Computed values

We ran HSE06 on r²SCAN geometries on an In atom (neighbours O at 2.07, 2.10, 2.17, 2.22 and 2.24 Å; nearest metal In at 3.26 Å; 4.4 Å from the defect) at an O vacancy holding one H (charge 0; as H on metal; the missing O was bonded to 3 In; nearest metals In at 2.0 Å, In at 2.0 Å, In at 2.3 Å, Zn at 2.8 Å and Zn at 3.0 Å) in amorphous indium gallium zinc oxide with an atomic ratio of In:Ga:Zn = 4:2:3 (remark: not checked against measurements; a learned potential made the glass; it may ionize in a larger cell; this method's Ga and In couplings were 30 to 70% too small in two measured radicals; the isotropic part lacks core polarization; this form is never the stable one in HSE06) and found that its a_iso(¹¹⁵In) is 171 MHz, its ¹¹⁵In A-tensor principal value (smallest by absolute value) is 170 MHz, its principal ¹¹⁵In hyperfine coupling constant of intermediate magnitude is 171 MHz and its ¹¹⁵In A-tensor principal value (largest by absolute value) is 173 MHz.
When an In atom (neighbours O at 2.10, 2.16, 2.21 and 2.24 Å; H at 2.16 Å; nearest metal Zn at 2.79 Å; 1.94 Å from the defect) with the most spin in its sphere at an O vacancy holding one H (charge 0; as H on metal; the missing O was bonded to 3 In and 1 Zn; nearest metals Zn at 1.8 Å, In at 1.9 Å, In at 2.3 Å, In at 2.3 Å and Ga at 3.5 Å) in amorphous InGaZnO4 is calculated with r2SCAN (remark: not checked against measurements; a learned potential made the glass; it may ionize in a larger cell; this method's Ga and In couplings were 30 to 70% too small in two measured radicals; the isotropic part lacks core polarization; this form is never the stable one in HSE06), the a_iso(¹¹⁵In) is 4009 MHz, the ¹¹⁵In A-tensor principal value (smallest by absolute value) is 3939 MHz, the principal ¹¹⁵In hyperfine coupling constant of intermediate magnitude is 3942 MHz and the ¹¹⁵In A-tensor principal value (largest by absolute value) is 4145 MHz.
When an In atom (neighbours O at 2.10, 2.15, 2.18, 2.18, 2.25 and 2.39 Å; nearest metal Ga at 3.07 Å; 4.1 Å from the defect) at an O vacancy with one H 6.0 Å away (charge 0; as H on metal; the missing O was bonded to 1 In and 2 Ga; the metals nearest to the vacant site are In at 2.0 Å, Zn at 2.2 Å, Ga at 2.5 Å, Ga at 3.0 Å and In at 3.1 Å) in amorphous indium gallium zinc oxide with an atomic ratio of In:Ga:Zn = 2:3:1 is calculated with r2SCAN (remark: not checked against measurements; a learned potential made the glass; this method's Ga and In couplings were 30 to 70% too small in two measured radicals; the isotropic part lacks core polarization; this form is never the stable one in HSE06), the a_iso(¹¹⁵In) is 247 MHz, the ¹¹⁵In A-tensor principal value (smallest by absolute value) is 242 MHz, the principal ¹¹⁵In hyperfine coupling constant of intermediate magnitude is 243 MHz and the ¹¹⁵In A-tensor principal value (largest by absolute value) is 257 MHz.
We ran r2SCAN on an In atom (neighbours O at 2.06, 2.10, 2.16, 2.22 and 2.29 Å; nearest metal Ga at 2.84 Å; 2.72 Å from the defect) at an O vacancy holding one H (charge 0; as H on metal; the missing O was bonded to 3 In and 1 Ga; nearest metals Ga at 1.7 Å, In at 2.2 Å, In at 2.7 Å, In at 2.8 Å and Ga at 3.5 Å) in a-In-Ga-O (cation ratio In:Ga = 1:1) (remark: not checked against measurements; a learned potential made the glass; this method's Ga and In couplings were 30 to 70% too small in two measured radicals; the isotropic part lacks core polarization; this form is never the stable one in HSE06) and found that its a_iso(¹¹⁵In) is 706 MHz, its ¹¹⁵In A-tensor principal value (smallest by absolute value) is 668 MHz, its principal ¹¹⁵In hyperfine coupling constant of intermediate magnitude is 677 MHz and its ¹¹⁵In A-tensor principal value (largest by absolute value) is 771 MHz.
We ran r2SCAN on an In atom (neighbours O at 2.13, 2.13, 2.13, 2.14, 2.25 and 2.35 Å; nearest metal Ga at 3.15 Å; 4.86 Å from the defect) at an O vacancy holding one H (charge 0; as H on metal; the missing O was bonded to 1 In and 2 Ga; nearest metals Ga at 1.7 Å, In at 1.9 Å, Ga at 2.3 Å, Ga at 3.3 Å and In at 3.4 Å) in a-In-Ga-O (cation ratio In:Ga = 1:5) (remark: not checked against measurements; a learned potential made the glass; this method's Ga and In couplings were 30 to 70% too small in two measured radicals; the isotropic part lacks core polarization; this form is never the stable one in HSE06) and found that its a_iso(¹¹⁵In) is 112 MHz, its ¹¹⁵In A-tensor principal value (smallest by absolute value) is 110 MHz, its principal ¹¹⁵In hyperfine coupling constant of intermediate magnitude is 110 MHz and its ¹¹⁵In A-tensor principal value (largest by absolute value) is 118 MHz.
We ran LAK on r²SCAN geometries on an In atom (neighbours O at 2.06, 2.14, 2.14 and 2.27 Å; H at 1.81 Å; nearest metal Zn at 3.00 Å; 1.81 Å from the defect) at an O vacancy holding one H (charge 0; as H on metal; the missing O was bonded to 3 In; nearest metals In at 2.1 Å, In at 2.2 Å, In at 2.8 Å, In at 3.5 Å and Zn at 3.6 Å) in amorphous In-Zn oxide (In:Zn = 1:5) (remark: not checked against measurements; a learned potential made the glass; it may ionize in a larger cell; the isotropic part lacks core polarization; this form is never the stable one in HSE06) and found that its a_iso(¹¹⁵In) is -36.5 MHz, its ¹¹⁵In A-tensor principal value (smallest by absolute value) is -23.7 MHz, its principal ¹¹⁵In hyperfine coupling constant of intermediate magnitude is -42.5 MHz and its ¹¹⁵In A-tensor principal value (largest by absolute value) is -43.3 MHz.
When an In atom (neighbours O at 2.07, 2.12, 2.15, 2.24 and 2.36 Å; nearest metal Ga at 2.97 Å; 2.45 Å from the defect) at an O vacancy holding one H (charge 0; as H on metal; the missing O was bonded to 2 In and 2 Ga; nearest metals In at 1.8 Å, Ga at 2.1 Å, In at 2.5 Å, Ga at 2.9 Å and In at 3.0 Å) in amorphous In-Ga oxide (In:Ga = 2:1) is calculated with HSE06 on r²SCAN geometries (remark: not checked against measurements; a learned potential made the glass; it may ionize in a larger cell; this method's Ga and In couplings were 30 to 70% too small in two measured radicals; the isotropic part lacks core polarization; this form is never the stable one in HSE06), the a_iso(¹¹⁵In) is 1130 MHz, the ¹¹⁵In A-tensor principal value (smallest by absolute value) is 1072 MHz, the principal ¹¹⁵In hyperfine coupling constant of intermediate magnitude is 1074 MHz and the ¹¹⁵In A-tensor principal value (largest by absolute value) is 1244 MHz.
When an In atom (neighbours O at 2.06, 2.14, 2.21, 2.25 and 2.26 Å; nearest metal Zn at 3.01 Å; 3.97 Å from the defect) at an O vacancy with one H 2.7 Å away (charge 0; as H on metal; the missing O was bonded to 2 In and 1 Zn; the metals nearest to the vacant site are In at 1.7 Å, Zn at 2.1 Å, In at 2.2 Å, In at 3.1 Å and Zn at 3.7 Å) in a-In-Zn-O (cation ratio In:Zn = 1:1) is calculated with LAK on r²SCAN geometries (remark: not checked against measurements; a learned potential made the glass; the isotropic part lacks core polarization; this form is never the stable one in HSE06), the a_iso(¹¹⁵In) is 38.2 MHz, the ¹¹⁵In A-tensor principal value (smallest by absolute value) is 36.0 MHz, the principal ¹¹⁵In hyperfine coupling constant of intermediate magnitude is 36.3 MHz and the ¹¹⁵In A-tensor principal value (largest by absolute value) is 42.4 MHz.
We ran r2SCAN on an In atom (neighbours O at 2.04, 2.07, 2.13 and 2.15 Å; nearest metal Zn at 3.14 Å; 2.51 Å from the defect) at an O vacancy with one H 4.2 Å away (charge 0; as H on metal; the missing O was bonded to 1 In and 2 Ga; the metals nearest to the vacant site are In at 1.9 Å, Zn at 2.0 Å, In at 2.4 Å, In at 2.5 Å and Ga at 3.4 Å) in amorphous In-Ga-Zn oxide (In:Ga:Zn = 4:1:1) (remark: not checked against measurements; a learned potential made the glass; the structure isn't a minimum in HSE06; this method's Ga and In couplings were 30 to 70% too small in two measured radicals; the isotropic part lacks core polarization; this form is never the stable one in HSE06) and found that its a_iso(¹¹⁵In) is -36.7 MHz, its ¹¹⁵In A-tensor principal value (smallest by absolute value) is -25.9 MHz, its principal ¹¹⁵In hyperfine coupling constant of intermediate magnitude is -40.5 MHz and its ¹¹⁵In A-tensor principal value (largest by absolute value) is -43.8 MHz.
When an In atom (neighbours O at 2.11, 2.14, 2.15, 2.17 and 2.21 Å; nearest metal In at 3.14 Å; 5.03 Å from the defect) at an O vacancy holding one H (charge 0; as H on metal; the missing O was bonded to 1 In and 3 Zn; nearest metals Zn at 2.0 Å, Zn at 2.0 Å, In at 2.2 Å, Zn at 2.8 Å and In at 3.0 Å) in amorphous indium gallium zinc oxide with an atomic ratio of In:Ga:Zn = 3:1:1 is calculated with HSE06 on r²SCAN geometries (remark: not checked against measurements; a learned potential made the glass; it may ionize in a larger cell; this method's Ga and In couplings were 30 to 70% too small in two measured radicals; the isotropic part lacks core polarization; this form is never the stable one in HSE06), the a_iso(¹¹⁵In) is 116 MHz, the ¹¹⁵In A-tensor principal value (smallest by absolute value) is 112 MHz, the principal ¹¹⁵In hyperfine coupling constant of intermediate magnitude is 112 MHz and the ¹¹⁵In A-tensor principal value (largest by absolute value) is 122 MHz.
We ran r2SCAN on the metal with the most spin at an O vacancy holding one H (charge 0; with one electron trapped on metals) in amorphous indium gallium zinc oxide with an atomic ratio of In:Ga:Zn = 3:2:1 (remark: not checked against measurements; a learned potential made the glass; this method's Ga and In couplings were 30 to 70% too small in two measured radicals; the isotropic part lacks core polarization; such forms are almost never the stable ones; most sites may ionize in a larger cell; some sites have a separate and much higher structure than the next lower charge's) and found that its a_iso(¹¹⁵In), mean of 8 In sites is 3005 MHz, its minimum isotropic ¹¹⁵In hyperfine coupling constant among 8 sites where that atom is In is 1551 MHz, its maximum isotropic ¹¹⁵In hyperfine coupling constant among 8 sites where that atom is In is 5119 MHz and its 1σ of the ¹¹⁵In Fermi-contact hyperfine coupling across 8 sites where that is In is 1262 MHz.
We ran LAK on r²SCAN geometries on an In atom (neighbours O at 2.13, 2.15, 2.15, 2.19 and 2.21 Å; nearest metal In at 3.29 Å; 5.07 Å from the defect) at an O vacancy holding one H (charge 0; as H on metal; the missing O was bonded to 1 In, 1 Ga and 1 Zn; nearest metals Ga at 2.0 Å, In at 2.1 Å, Zn at 2.5 Å, Zn at 3.3 Å and Zn at 3.7 Å) in amorphous indium gallium zinc oxide with an atomic ratio of In:Ga:Zn = 5:1:6 (remark: not checked against measurements; a learned potential made the glass; it may ionize in a larger cell; the isotropic part lacks core polarization; this form is never the stable one in HSE06) and found that its a_iso(¹¹⁵In) is 55.1 MHz, its ¹¹⁵In A-tensor principal value (smallest by absolute value) is 53.6 MHz, its principal ¹¹⁵In hyperfine coupling constant of intermediate magnitude is 53.7 MHz and its ¹¹⁵In A-tensor principal value (largest by absolute value) is 58.1 MHz.